Formula  Space group  Method  R(450 nm) [%]  R(550 nm) [%]  R(633 nm) [%]  R(650 nm) [%]
TiNbAs  Pnma  r²SCAN  50  54  57  57
Hf3TaN  Pmn21  r²SCAN  52  54  51  51
In3 Pt1 Rh2  P-3m1  r²SCAN  38  40  47  47
Ge6 V6 Y1  P6/mmm  r²SCAN  44  45  48  49
Zn2 Zr5  C2/c  r²SCAN  57  58  59  59
Ag1 Mg5 Y1  Cmcm  r²SCAN  68  72  73  73
Ca2 Cu1 Zn1  R3m  r²SCAN+rVV10  66  72  76  77
YSc2Mg  P4mm  r²SCAN  50  54  51  50